{"formula": "Sc4Pd3Au intermetallic", "sg": "Pm", "xc": "r2SCAN+D3(BJ)-ATM", "formation energy [eV atom⁻¹]": -0.90}
{"formula": "ordered Sc0.6Ga0.4N", "sg": "I-4m2", "case": "-3.6% biaxial strain in the (001) plane", "xc": "DFT (r2SCAN)", "electron band mass [m0]": 0.92}
{"formula": "cubic zirconium(IV) oxide", "xc": "LC-ωPBE", "theoretical band gap Eg [eV]": 10.57, "measured": "band gap = 5.8 eV (cubic fluorite, indirect)"}
{"formula": "Au3Mg intermetallic", "sg": "I4/mmm", "xc": "EAM (force field)", "C44 [GPa]": 37.05, "Poisson's ratio (Voigt–Reuss–Hill average)": 0.425, "longitudinal sound velocity vl (polycrystalline) [km s⁻¹]": 3.313, "transverse sound velocity vt of the polycrystalline aggregate [km s⁻¹]": 1.193, "Debye temperature from elastic constants [K]": 155.1}